Simulation summary

At the HISS level, P(O) in baddeleyite-type hafnia (oxygen site having 3 hafnium neighbours, mean distance 2.08 Å, excess of spin-up over spin-down worth 0 μB at charge +1 and 1 μB at charge 0) (remark: it has rearranged away from the named sites; a lower electronic state was found; one charge is never the lowest (negative U); the host also self-traps holes; such values missed their lab check) shows a photoluminescence linewidth at 0 K for recombination of a valence-band hole with the defect in charge state 0 of 0.46 eV.